First-principles data

Formula, System, Functional, Remark, Result
a-InGaZnO4 model prepared by cooling at 3 K/ps, "Zn atom (bonded to 4 O; 3.77 Å from the defect) at interstitial H (charge -1; as a hydroxyl; nearest metals Ga at 2.4 Å, Zn at 2.5 Å, Zn at 2.9 Å, Zn at 2.9 Å and Ga at 3.1 Å)", LAK on r2SCAN geometries, "such values missed their lab check; a learned potential made the glass; metals trap two of the electrons, and in HSE06 such forms are almost never as stable as charge +1", ⁶⁷Zn quadrupole coupling constant (C_Q) -23.9 MHz
"amorphous mixed oxide of indium, gallium and zinc in the atomic proportions 1:1:2", "O atom (bonded to 1 In, 1 Ga and 2 Zn; 3.15 Å from the defect) at interstitial H (charge -1; as H on metal; nearest metals Zn at 1.7 Å, Zn at 1.7 Å, Zn at 2.7 Å, In at 2.9 Å and Zn at 3.0 Å)", DFT-r2SCAN, such values missed their lab check; a learned potential made the glass; usually not the lowest form at this charge, oxygen-17 quadrupolar coupling C_Q -4.27 MHz; EFG asymmetry parameter η 0.57